First-principles data

1. Ga/P co-doped tetragonal Hf0.5Zr0.5O2 (P42/nmc) with 9.38% Ga and 9.38% P on the cation sites, σ = 0, single SQS configuration, Hf13Zr13Ga3P3O64: r2SCAN+rVV10 (remark: the tetragonal cell is distorted, and is tetragonal only on average) ECN(P) 4.0, mean bond length of phosphorus atoms 1.557 Å, ECN(O) 2.8, mean bond length of oxygen atoms 1.998 Å
2. Ga/P co-doped tetragonal Hf0.5Zr0.5O2 (P42/nmc) with 3.12% Ga and 3.12% P on the cation sites, σ = 0, single SQS configuration, Hf15Zr15GaPO64: r2SCAN+rVV10 ECN(P) 4.0, mean bond length of phosphorus atoms 1.564 Å, ECN(O) 3.1, mean bond length of oxygen atoms 2.092 Å